With PBEsol with a finer k-mesh on r²SCAN+rVV10 geometries, we obtain for a short-circuited metal-insulator-metal stack (metal: Al(111), insulator: wurtzite Al0.67Sc0.33N(0001)) (8 cation planes thick, ordered alloy with zigzag chains of the rarer cation, fcc Al strained to fit the film, abrupt single-domain model, with 1/3 F added for each outermost cation at its top interface, polarized away from the top interface) (remark: not checked against measurements; an electrode reconstructed; an electrode reconstructed in the reference capacitor; includes any change in the interface's reconstruction) an energy change from the stoichiometric interface (relative to F2 at 0 K, uncorrected) of -3.49 eV per F added. Calculations on the short-circuited Mo(110)/Pca2_1-Hf0.5Zr0.5O2(001)/Mo(110) heterostructure (t = 8 cation layers, ordered alloy, bcc Mo strained to film, monodomain, abrupt interfaces, P = 0 for cubic fluorite, +1/2 F per outermost cation at top interface, P down (away from top)) with PBEsol on r²SCAN+rVV10 geometries (remark: not checked against measurements; includes any change in the interface's reconstruction) yield an energy change from the stoichiometric interface (relative to F2 at 0 K, uncorrected) of -3.81 eV per F added.